First-principles data

bond cleavage in CH3CH2I* yielding CH2CH2I* and H* on the (0001) facet of Ru after preadsorption of 1.9 C5H4Et per nm², surface cell area 1.59 nm² / rev-vdW-DF2 (remark: the saddle is mainly another motion than the bond's breaking; a reactant or product has no intact minimum; further bonds break past the saddle) / stretched C-H bond length in the TS geometry (bond breaking) 1.15 Å / ν‡ (magnitude of the imaginary frequency, fixed slab) 76 cm⁻¹ / transition-state net Bader charge of the adsorbate -0.13 e / ΔZPE‡ (forward) -0.07 eV
*CH2C(O)CHC(C)O + *O → *CH2C(O)CC(C)O + *OH on Mo(321) / rev-vdW-DF2 / stretched C-H bond length in the TS geometry (bond breaking) 1.60 Å / H–O distance in the transition state, forming bond 1.16 Å / ν‡ (magnitude of the imaginary frequency, fixed slab) 1205 cm⁻¹ / transition-state net Bader charge of the adsorbate -3.45 e / ΔZPE‡ (forward) -0.16 eV